| compound | space group | system | theory | remark | result |
|---|---|---|---|---|---|
| YAG (Y3Al5O12) | Ia-3d | Ta on Y's site, with the pure elements as reservoirs | r²SCAN with HSE06 band edges | not checked against measurements | formation energy with Fermi level in mid gap 3.23 eV; most stable charge with Fermi level in mid gap 2 e |
| 3-atom Rh cluster on bare bixbyite In2O3(111) | - | lowest form found, including any reaction with the surface | r²SCAN+rVV10 | it reacts with the surface, and a lower structure may well be missing | shortest Rh-Rh distance within the cluster 2.40 Å; shortest distance to a surface O atom 1.83 Å; net Bader charge on the cluster 0.30 e; net Hirshfeld spin moment on the cluster 0.8 μB; adhesion energy against the free cluster frozen in this shape (positive if bound) 5.69 eV |
| fragmentation of a free Zn(O₂CH) molecule into Zn⁺ + O₂CH⁻ by inelastic electron scattering | - | - | B2GP-PLYP-D3(BJ)//ωB97X-D3(BJ) | not checked against measurements | thermochemical threshold energy at 0 K 7.98 eV |
| a-SiO₂ (4.1 OH/nm²) | - | tetrakis(ethylmethylamido)hafnium adsorbed on a full inhibitor layer of butylphosphonic acid (bound by BuPO3H2 + OH* → PC4H10O3* + H2O; 3.4 per nm²), less one molecule per cell,, 1.45 nm² cell | r²SCAN+rVV10 | one patch of a glass that a learned potential made; the slab has a lower form | shortest distance from the molecule's N to the surface's H 1.65 Å; shortest distance from the molecule's Hf to an inhibitor's O 2.26 Å; height of the precursor's Hf above the undisturbed layer's top heavy atom -2.9 Å; net Bader charge of the adsorbed molecule 0.09 e |
| a-InGaZnO₄ (cooling rate 3 K/ps) | - | Zn atom (bonded to 4 O at 1.94 to 1.97 Å), defect-free, quenched sample 2 | r2SCAN | such values missed their lab check; a learned potential made the glass | quadrupole coupling C_Q of ⁶⁷Zn -12.8 MHz; field-gradient asymmetry η 0.63 |
| gas-phase dissociation InMe2(tBu) → InMe2 + tBu | - | - | r²SCAN-D4//ωB97X-D3(BJ) | not checked against measurements | bond dissociation energy at 0 K 1.85 eV |
| gaseous RhOF2⁻ | - | anion of: difluorooxorhodium | ωB97M-V//ωB97X-D3(BJ) | - | ground-state spin multiplicity 3 |
| Sb substituting for Si at the Σ3 (112)[1-10] symmetric tilt boundary in fluorite CoSi₂ | - | one solute atom per 1.04 nm² | RPBE | not checked against measurements; the fracture surfaces are metastable | Rice-Wang change in the work of separation per solute atom (negative if embrittling) (solute left where the cleavage finds it) -1.51 eV |
| single gas-phase pair of neutral V and Zr atoms | - | lowest electronic state found, relative to the separate atoms | scalar-relativistic PBE0 | not checked against measurements | interaction energy (0.25 Å apart) 9555.8 eV; interaction energy (0.3 Å apart) 6340.8 eV; interaction energy (0.35 Å apart) 4275.4 eV; interaction energy (0.4 Å apart) 2947.3 eV; interaction energy (0.45 Å apart) 2112.3 eV; interaction energy (0.5 Å apart) 1552.9 eV |
| the gas-phase reaction [GaMe2Br]2 → 2 GaMe2Br | - | - | CCSD(T)//PBE0-D3(BJ) | - | dissociation enthalpy at 298 K 103.5 kJ/mol |
| amorphous indium gallium zinc oxide with an atomic ratio of In:Ga:Zn = 4:1:1 | - | H atom (neighbours In at 1.89 Å (which has 5 O), Zn at 2.01 Å (4 O), In at 2.04 Å (5 O); nearest O at 2.52 and 2.55 Å) at interstitial H (charge -1; as H on metal; nearest metals In at 1.9 Å, Zn at 2.0 Å, In at 2.0 Å, Ga at 3.2 Å and In at 3.5 Å) | LAK on r²SCAN geometries | such values missed their lab check, which had only other elements; a learned potential made the glass; usually not the lowest form at this charge | quadrupole coupling C_Q of ²H 0.029 MHz; field-gradient asymmetry η 0.82 |
| polar orthorhombic (Pca21) ZrO2 with Sc on 6.25% of the cation sites and compensating vacancies on 1.56% of the O sites | - | (111) film at 0% biaxial strain, one quasi-random Zr30Sc2O63 cell | r2SCAN | not checked against measurements | mean static permittivity (at fixed strain) 25.6; static permittivity normal to the film (at fixed strain) 25.2; mean optical permittivity 4.98; static permittivity along the long axis a (at fixed strain) 21.6; static permittivity along b (at fixed strain) 27.1; static permittivity along the polar axis c (at fixed strain) 28.3 |
| aqueous cleavage of the Si-O bond of Si(OSi(OH)3)2F-OSi(OH)3 (a cluster model of SiO2) by H3PO4 | - | 3 further explicit waters, etchant at 1 mol/L, associative path | r²SCAN-D4/SMD//B3LYP-D4 | this method missed its lab check | Gibbs energy of the reactant complex relative to the separated reactants (25 °C) -14.2 kJ/mol; Gibbs energy of the first transition state relative to the separated reactants (Si-O forms, 25 °C) 37.3 kJ/mol; Gibbs energy of the intermediate relative to the separated reactants (adduct, 25 °C) 34.6 kJ/mol; Gibbs energy of the second transition state relative to the separated reactants (Si-O breaks and H transfer, 25 °C) 56.0 kJ/mol; Gibbs energy of the product complex relative to the separated reactants (25 °C) 10.5 kJ/mol |
| amorphous GeO2 | - | reaction Ge-O + H2O → Ge-OH + H-O of one molecule with one Ge-O bond, at one 1.75 Å bond picked as typical, with the attacked Ge bonded to 4 O, and the leaving O to 2 Ge at an angle of 132° to the bond | transition-state theory on r²SCAN+rVV10 | not checked against measurements; a learned potential made the glass; other bonds change too; the attacked bond doesn't fully break; no tunnelling or back reaction | log10 of the prefactor in s⁻¹ (including the zero-point term, 900 °C) 13.3 |
| fluorinated (-111) surface of monoclinic HfO₂ with 18.3 F atoms per nm² | - | surface F atom (bonded to Hf; level with the surface's top heavy atom; one of 3 alike) | HSE06 ΔSCF on r²SCAN+rVV10 geometries | its lab check passed, but had no case like this; the surface is metastable, as it has a lower form | core-level F 1s binding energy (from the vacuum level, calibrated to one measured line) 690.95 eV |
| (OH + H)/Si₀.₅Ge₀.₅(100) (Si–OH and Ge–H on each dimer, alternate sides of the row) | - | surface Si atom (bonded to O, Si and Ge, and to O of the adsorbate; 1.4 Å below the adsorbate-free surface's top heavy atom) beside reacted acetylacetone (enol) (inserted into a surface Ge-Si bond), coverage 0.82 per nm² | r²SCAN+rVV10 | one random arrangement of the alloy; other products may be lower | bond length Si-O 1.65 Å; bond length Si-Si 2.38 Å; bond length Si-Ge 2.38 Å; bond length Si-O (to the adsorbate) 1.65 Å |
| wurtzite ZnO | P63mc | C on O's site, charge 0, spin 1, about C1 symmetry, nucleus: Zn with 3 O at 1.95 to 1.99 Å and 1 C at 2.04 Å, 2.04 Å from the atom with the most spin | PBEsol on HSE06 geometries | - | quadrupole coupling eQVzz/h of ⁶⁷Zn 8.97 MHz; net spin on the atom (in its Voronoi cell) 0.115 electrons |
| hydroxylated m-ZrO₂(-111) with 4.5 bridging OH groups per nm² | - | reaction O-H* + Zr(NMe2)4 → O-Zr(NMe2)3* + HNMe2 (first ligand exchange), 1.33 nm² cell | transition-state theory on HSE06-D3(BJ)//r²SCAN+rVV10 | r2SCAN+rVV10 missed its lab check on barriers; a higher saddle may lie on the way; a lower path may exist | log10 of the rate constant of crossing the barrier in s⁻¹ (from the adsorbed state, 100 °C) 9.7; log10 of the rate constant of crossing the barrier in s⁻¹ (from the adsorbed state, 200 °C) 10.4; log10 of the rate constant of crossing the barrier in s⁻¹ (from the adsorbed state, 300 °C) 10.9; log10 of the rate constant of crossing the barrier in s⁻¹ (from the adsorbed state, 400 °C) 11.2 |
| reaction Ti(CH3CH(CH3)O)* → Ti* + CH3CH(CH3)O* on Si-terminated C49-TiSi2(021) (axes a < c < b) | - | - | rev-vdW-DF2 | the saddle has no imaginary mode on a rigid slab | Ti-O distance in the transition state (breaking bond) 2.71 Å; net Bader charge on the adsorbate in the transition state 0.22 e; zero-point correction to the forward barrier -0.04 eV |
| diamond cubic silicon | No. 227 | - | r²SCAN + Boltzmann transport (3- and 4-phonon scattering) | only informally compared with measurements | lattice thermal conductivity at 300 K (isotopically pure) 175 W/(m K) |
| hexagonal BN | - | substitutional Er impurity at the B site | DD-RSH-CAM | - | distance from the Er atom to its nearest neighbour, N (charge +2) 2.17 Å; displacement of the Er atom from the lattice site (charge +2) 1.38 Å; distance from the Er atom to its nearest neighbour, N (charge +1) 2.07 Å; displacement of the Er atom from the lattice site (charge +1) 1.22 Å; distance from the Er atom to its nearest neighbour, N (charge 0) 2.06 Å; displacement of the Er atom from the lattice site (charge 0) 1.06 Å |
| bare α-Al2O3(0001) | - | adsorbed product of the step MoF6 → MoF5* + F*, coverage 0.73 per nm² | r²SCAN on r²SCAN+rVV10 geometries | the product may have lower forms | shift of the vacuum level by the adsorbate (relative to the adsorbate-free surface) 1.04 eV |
| 1H-CaAlSi | P-6m2 | r2SCAN structure | r2SCAN | - | mean Fermi velocity 7.29 ×10⁵ m/s |
| Al3V | I4/mmm | antisite disorder, D022 structure, long-range order parameter 0.75, where 1 is ordered and 0 random | r²SCAN on PBEsol geometries | run without spin, though such a defect may be magnetic | rough share of the projected density of states at the Fermi level (on Al) 11 %; rough share of the projected density of states at the Fermi level (on V) 89 % |
| clean Cu(111) surface | - | N,N-dimethylaniline adsorbed, 0.88 nm² cell | transition-state theory on optB88-vdW//r²SCAN+rVV10 | not checked against measurements | Arrhenius activation energy of molecular desorption (250 °C) 1.01 eV; log10 of the rate constant of molecular desorption in s⁻¹ (150 °C) 5.2; log10 of the rate constant of molecular desorption in s⁻¹ (250 °C) 7.6; log10 of the rate constant of molecular desorption in s⁻¹ (350 °C) 9.1; log10 of the rate constant of molecular desorption in s⁻¹ (450 °C) 10.2 |
| gaseous CuH(dmap) | - | name: (1-dimethylamino-2-propoxo)hydridocopper | ωB97M-V//ωB97X-D3(BJ) | - | Cu 3d share of the extra electron's orbital in the relaxed anion 57 %; Cu 4s share of the extra electron's orbital in the relaxed anion 22 %; H 1s share of the extra electron's orbital in the relaxed anion 6 %; O 2p share of the extra electron's orbital in the relaxed anion 6 %; N 2p share of the extra electron's orbital in the relaxed anion 5 %; root-mean-square radius of the extra electron's orbital in the relaxed anion 1.5 Å |
| single gas-phase pair of neutral Cs and W atoms | - | lowest electronic state found, relative to the separate atoms | scalar-relativistic PBE0 | not checked against measurements | interaction energy (0.4 Å apart) 8608.1 eV; interaction energy (0.45 Å apart) 5957.4 eV; interaction energy (0.5 Å apart) 4269.2 eV; interaction energy (0.6 Å apart) 2353.1 eV; interaction energy (0.7 Å apart) 1354.8 eV; interaction energy (0.8 Å apart) 807.0 eV |
| loss of one H atom from adsorbed Si₃H₈ to the surface, forming SiH₃SiHSiH₃* and H*, on Si-terminated NbSi₂(10-12) | - | - | harmonic transition-state theory on RPBE//rev-vdW-DF2 | it probably has a faster way to split | log10 of the forward rate constant in s⁻¹ (200 °C) 11.2; log10 of the forward rate constant in s⁻¹ (300 °C) 11.5; log10 of the forward rate constant in s⁻¹ (400 °C) 11.8; log10 of the backward rate constant in s⁻¹ (300 °C, per site at unit coverages) 2.8; log10 of the reaction probability per collision from the gas (300 °C) -6.0 |
| LaRh₂B₂C | No. 139 | r2SCAN structure | r²SCAN + Boltzmann transport with a constant relaxation time | this method missed its lab check on Hall coefficients for a constant mean free path | ordinary weak-field Hall coefficient at 295 K (negative if electron-like) (field along a) 0.504 ×10⁻¹⁰ m³/C; ordinary weak-field Hall coefficient at 295 K (negative if electron-like) (field along c) 1.64 ×10⁻¹⁰ m³/C; ordinary weak-field Hall coefficient at 295 K (negative if electron-like) (averaged over directions) 0.882 ×10⁻¹⁰ m³/C |
| amorphous indium gallium zinc oxide with an atomic ratio of In:Ga:Zn = 3:1:2 | - | In atom (bonded to 6 O at 2.07 to 2.49 Å), defect-free, quenched sample 3 | r²SCAN with semicore states | such values missed their lab check, which had only other elements; a learned potential made the glass | quadrupole coupling C_Q of ¹¹⁵In 295 MHz |
| CH₃CCH(ads) → CH₂CCH(ads) + H(ads) on Si-terminated IrSi(011) (axes b < a < c) | - | - | rev-vdW-DF2 | not checked against measurements | reaction energy (each species adsorbed separately) 0.43 eV |
| Al(C₂H₅)₂(ads) → Al(C₂H₅)(ads) + C₂H₅(ads) on mixed-terminated (Al/Ni) NiAl(110) | - | - | optB88-vdW//rev-vdW-DF2 | the same calculation in rev-vdW-DF2 missed its lab check; the saddle has no imaginary mode on a rigid slab | activation barrier from the adsorbed reactant 0.47 eV |